Simulation summary

compound & symmetry & system & theory & remark & result \\
\hline
c-silicon & - & Cᵢ, neutral point defects, number density 1·10²⁰ cm⁻³ & HSE06 (partly with r²SCAN force constants) + T-matrix and Boltzmann transport & the same calculation in r2SCAN missed its lab check; rough, as its electronic state depends on the k-points; rough, as an atom is too loosely held to be harmonic & lattice thermal conductivity κ_L at 200 K 94.8 W m⁻¹ K⁻¹; lattice thermal conductivity κ_L at 400 K 55.4 W m⁻¹ K⁻¹; lattice thermal conductivity κ_L at 600 K 40.3 W m⁻¹ K⁻¹ \\
gaseous GaMe(iPr) & - & name: isopropyl(methyl)gallium & PBE0-D3(BJ)//ωB97X-D3(BJ) & not checked against measurements & vertical ionization energy 6.74 eV; adiabatic IP 5.76 eV; EA_vert 0.55 eV; adiabatic electron affinity E_ea 0.96 eV; E(neutral) − E(anion) at the anion's equilibrium geometry 1.23 eV \\
H_i near the a-HfO₂/a-InGaZn₄O₇ interface & - & 3.4 Å from interface 1 in a-InGaZn₄O₇, bonded to 1 O for q = +1 and to 2 Zn for q = -1 & HSE06 hybrid DFT & one site in one model; one charge is only metastable; the glass itself may hold the carrier; this method missed its lab check & (+1/-1) charge transition level above the VBM of amorphous InGaZn₄O₇ 3.40 eV; energy from the +1/-1 transition level up to the amorphous InGaZn₄O₇ CBM -0.93 eV; (+1/-1) charge transition level above the VBM of amorphous HfO₂ 3.10 eV; energy from the +1/-1 transition level up to the amorphous HfO₂ CBM 2.45 eV \\
gas-phase dissociative ionization e⁻ + TiCl(NMe2)2 → TiCl(NMe2)⁺ + NMe2 + 2 e⁻ & - & - & PBE0-D3(BJ)//ωB97X-D3(BJ) & not checked against measurements & 0 K thermochemical threshold energy 10.09 eV \\
rhombohedral YOF & R-3m & S on O's site & DD-RSH-CAM & an unsure finite-size correction; the host's gap may be too wide & E(+6/+2) - E_VBM 2.73 eV; E_CBM - E(+6/+2) 5.80 eV \\
TaC & Fm-3m & B trapped at a vacancy of Ta, B next to 3 C, including the vacancy's formation, B taken from α-rhombohedral B, removed Ta referred to the pure element & PBEsol on rescaled r²SCAN geometries & not checked against measurements & energy of solution ΔE_sol (ZPE not included) 4.42 eV \\
selenium-doped InP (F-43m) with a dopant concentration of 6.1×10²⁰ atoms/cm³ (3.12% of the phosphorus replaced) & - & periodic doping, neutral charge state, lattice vectors held at pristine r2SCAN+rVV10 values, SOC off & LAK on r²SCAN geometries & the same calculation in HSE06 missed its lab check; the sampled k-points may miss some valleys & Fermi level position above the VBM 2.410 eV; absorption-edge blueshift 0.884 eV; conduction-electron optical mass m_opt 0.299 mₑ; Drude plasma frequency 1.68 eV \\
clean TiN(100) vs. amorphous Si₃N₄ (4.3 NH₂/nm², 4.3 NH/nm²) & - & initial uptake of tricarbonyl(trimethylenemethane)ruthenium after the inhibitor butanethiol (100 Pa; a layer with a one-molecule gap in each cell wherever it stays), gas-phase precursor at a pressure of 10 Pa & transition-state theory on r²SCAN+rVV10 (no better than guessing on published processes) & this method missed its lab check on sticking probabilities; first steps on ideal surfaces, not a film's selectivity; one patch of a glass that a learned potential made; the limits are for a further step that takes 1 s or no time; the slab has a lower form; this approach missed its lab check on selectivity; uptake on TiN(100) is rough & log₁₀ of uptake rate on TiN(100) over Si₃N₄ (lower limit, 150 °C) -22.9; log₁₀ of uptake rate on TiN(100) over Si₃N₄ (lower limit, 250 °C) -18.9; log₁₀ of uptake rate on TiN(100) over Si₃N₄ (lower limit, 350 °C) -16.1; upper-bound log10 uptake-rate ratio TiN(100)/Si₃N₄ at 150 °C -18.9; upper-bound log10 uptake-rate ratio TiN(100)/Si₃N₄ at 250 °C -13.9; upper-bound log10 uptake-rate ratio TiN(100)/Si₃N₄ at 350 °C -12.0 \\
amorphous In-Ga-Zn oxide (In:Ga:Zn = 3:1:2) & - & In atom (neighbours O at 2.06, 2.06, 2.11 and 2.14 Å; nearest metal Zn at 3.19 Å; 2.31 Å from the defect) at an O vacancy (charge +2; the missing O was bonded to 2 In and 1 Ga; nearest metals In at 2.3 Å, In at 2.4 Å, Ga at 2.6 Å, Zn at 3.4 Å and Ga at 3.5 Å) & LAK ΔSCF on r²SCAN geometries & not checked against measurements; a learned potential made the glass; without the cell's charged background, about 0.2 eV higher per unit of positive charge & ΔE_B(In 3d) with respect to the pristine-film In average 0.86 eV \\
bare Cu(111) versus methylated amorphous SiO2 (a model of SiOCH), with 2.8 Si-CH3 and 1.4 OH per nm² & - & initial uptake of SiH3(NSi2H6) with no inhibitor, precursor at 10 Pa & transition-state theory on r²SCAN+rVV10 (no better than guessing on published processes) & this method missed its lab check on sticking probabilities; first steps on ideal surfaces, not a film's selectivity; one patch of a glass that a learned potential made; the slab may have a lower form; this approach missed its lab check on selectivity; uptake on Cu(111) may be too high & log10 of the uptake rate ratio of Cu(111) to SiOCH at 150 °C 11.2; log10 of the uptake rate ratio of Cu(111) to SiOCH at 250 °C 10.2; log10 of the uptake rate ratio of Cu(111) to SiOCH at 350 °C 9.4 \\
HfO₂ with tantalum on 12.5% of its cation sites and charge-compensating vacancies on 3.12% of its cation sites, in the polar orthorhombic Pca2_1 phase & - & no applied stress, Hf₂₇Ta₄O₆₄ quasirandom supercell (one configuration), homogeneous reversal via polar-spacer layer interchange & r²SCAN+rVV10 & - & mean displacement of the anion sublattice relative to the cation sublattice 0.578 Å; effective charge of an anion over its travel -1.94 e \\
180° domain boundary on (213̄0) in wurtzite ZnO & - & IDB* structure, kink-kink separation 2.5 cells, kink-mediated wall motion using the existing kinks, ε_biax = +5% (⊥ polar axis) & r²SCAN+rVV10 & this method missed its lab check & expansion across the domain wall 4 pm \\